| Crystal | Case | Theory | Remark | Result |
|---|---|---|---|---|
| interstitial Cl in amorphous In-Ga oxide (In:Ga = 1:1) | charge -1, as a chloride ion, with Cl bonded to Ga at 2.52 Å, In at 2.70 Å, In at 2.80 Å | r2SCAN | a learned potential made the glass | harmonic frequency of the defect's highest localized mode with the host clamped 248 cm-1; Bader charge of that Cl -0.69 e |
| F_i in a-In-Ga-Zn-O (In:Ga:Zn = 1:2:1) | charge -1, as a fluoride ion, with F bonded to Ga at 2.01 Å, In at 2.40 Å | r2SCAN | a learned potential made the glass | harmonic frequency of the defect's highest localized mode with the host clamped 341 cm-1; Bader charge of that F -0.81 e |
| O at an interstitial site in a-InGaZnO<sub>4</sub> | charge -2, as an oxide ion, with O bonded to Zn at 1.90 Å, Ga at 1.91 Å, Ga at 1.97 Å | r2SCAN | a learned potential made the glass | harmonic frequency of the defect's highest localized mode with the host clamped 608 cm-1; Bader charge of that O -1.31 e |
| one added water molecule (whole or as two hydroxyls) in amorphous In-Zn oxide (In:Zn = 1:1) | charge 0, as two hydroxyls, with O bonded to Zn at 1.91 Å, Zn at 2.03 Å, In at 2.34 Å, and O bonded to Zn at 1.97 Å, In at 2.23 Å, Zn at 2.29 Å | r2SCAN | a learned potential made the glass | harmonic frequency of the defect's highest localized mode with the host clamped 3242 cm-1; mean QTAIM charge of those O atoms -1.29 e |
| fluorine substituting for oxygen in amorphous gallium zinc oxide with Ga:Zn = 1:1 | charge -1, as a fluoride ion, with two electrons trapped near it, with F bonded to Ga at 1.85 Å, Zn at 2.07 Å, Zn at 2.48 Å | r2SCAN | a learned potential made the glass; in a larger cell the conduction band may take its electrons | harmonic frequency of the defect's highest localized mode with the host clamped 474 cm-1; Bader charge of that F -0.78 e |
| one F atom replacing one O atom in amorphous In-Ga-Zn oxide (In:Ga:Zn atomic ratio 3:1:1) | charge -1, as a fluoride ion, with two electrons trapped near it, with F bonded to In at 2.17 Å, Zn at 2.18 Å, In at 2.36 Å | r2SCAN | a learned potential made the glass; the ion has left its site, so it's more like an interstitial near a neutral vacancy; in a larger cell the conduction band may take its electrons | harmonic frequency of the defect's highest localized mode with the host clamped 373 cm-1; Bader charge of that F -0.80 e |
| one N atom replacing one O atom in amorphous In-Ga-Zn oxide (In:Ga:Zn atomic ratio 5:1:6) | charge -1, as a nitride ion, with N bonded to Zn at 1.95 Å, Zn at 2.02 Å, In at 2.02 Å, In at 2.21 Å | r2SCAN | a learned potential made the glass; in a larger cell the conduction band may take its electrons | harmonic frequency of the defect's highest localized mode with the host clamped 742 cm-1; Bader charge of that N -1.54 e |
| nitrogen substituting for oxygen in amorphous indium zinc oxide with In:Zn = 5:1 | charge -1, as a nitride ion, with N bonded to In at 2.13 Å, In at 2.13 Å, In at 2.24 Å, In at 2.31 Å | r2SCAN | a learned potential made the glass | harmonic frequency of the defect's highest localized mode with the host clamped 555 cm-1; Bader charge of that N -1.52 e |